orthorhombic Hf3FeIr2 [Cmmm, orthorhombic] by r2SCAN => g(EF) 0.56 per eV per atom
tetragonal Mg4AuBi [P4/mmm, tetragonal] by r2SCAN => g(EF) 0.32 per eV per atom
LaMgRh [Pnma] by r2SCAN => g(EF) 0.50 per eV per atom
tetragonal NbVPd2 [P4/mmm, tetragonal] by r2SCAN => g(EF) 0.73 per eV per atom
tetragonal Ba2RhPd3Ge4 [P-4m2, tetragonal] by r2SCAN => g(EF) 0.59 per eV per atom
tetragonal LaSc2Ru [P4/mmm, tetragonal] by r2SCAN => g(EF) 0.81 per eV per atom
orthorhombic TiPd2Cu [Pmmn, orthorhombic] by r2SCAN => g(EF) 0.49 per eV per atom
orthorhombic Y3Al4 [Cmcm, orthorhombic] by r2SCAN => g(EF) 0.71 per eV per atom